Pt1 S2 Se2 Ti1 in P3m1, -3% [1$\bar{1}$00] uniaxial strain, lateral dimensions fixed by r2SCAN -> DOS near E$_{F}$ (about ±0.2 eV) 0.115 states/eV per atom
Cr1 V4 in I4/m by LDA -> DOS near E$_{F}$ (about ±0.2 eV) 1.399 states/eV per atom
Al2 Pt1 Ti1 in P4/mmm by PBEsol -> DOS near E$_{F}$ (about ±0.2 eV) 0.366 states/eV per atom, average electron speed at the Fermi level 3.714 10⁵ m/s, Hill-averaged shear modulus G$_{H}$ 62.73 GPa, isotropic Young's modulus in the Voigt–Reuss–Hill (VRH) scheme 165.2 GPa, elastic stiffness constant C$_{11}$ 211.4 GPa, elastic stiffness constant C$_{12}$ 106.0 GPa
Cu4 Ni1 Sn1 in F$\bar{4}$3m, fixed AuCu$_{4}$Sn cell by PBEsol -> DOS near E$_{F}$ (about ±0.2 eV) 0.609 states/eV per atom